First-principles data

| Crystal | Symmetry | Theory | Remark | Result |
|---|---|---|---|---|
| Cl5Nb | #12 | RPBE//rev-vdW-DF2 | not checked against measurements; has imaginary modes | ΔfH at T = 298 K, harmonic, referenced to Nb(s) + Cl2(g) at p(Cl2) = 1 bar -1.190 eV per atom |
| AlPd2 | #62 | rev-vdW-DF2 | counts from a falsely ferromagnetic state of an element | enthalpy of formation at 298 K (harmonic approximation) -0.825 eV per atom |